Computed values

L12 Pt3Pu by HSE -> calculated E_gap 0.00 eV; vs measured: band gap = 0 eV (AuCu3 type, metallic, no gap)
CuFr2Cl5 [P4/mmm], biaxially strained by -0.75% in the (001) plane by GGA-PBEsol -> calculated E_gap 0.00 eV
DyPtPb [F-43m], on the lattice of DyAuPb by r²SCAN -> calculated E_gap 0.00 eV
Zn4PbMgTe6 [P3m1] by GW (G0W0@r²SCAN) -> calculated E_gap 1.34 eV
C2H6Zn [P21/c], P = 8 GPa by evGW@r²SCAN -> calculated E_gap 6.23 eV
C20H12Cl2N4O4 [Cc] by MVS -> calculated E_gap 1.67 eV
Pb4MgS2Se3 [R3m] by MGGAC -> calculated E_gap 1.10 eV
MoAl2O6 [P-31m] by TPSS -> calculated E_gap 1.89 eV
Cd5SSeTe3 [Cm], +4.5% biaxial strain in the (001) plane by GGA-PBEsol -> calculated E_gap 0.34 eV
Pb6SiO8 [F-43m], in the Sn6SiO8 lattice by HSE -> calculated E_gap 2.84 eV
GaAl3Ge4Se4 [C2/m] by HLE16 -> calculated E_gap 0.98 eV
Sn2TiZrSe2 [P4mm], P = 4 GPa by HSEsol -> calculated E_gap 0.00 eV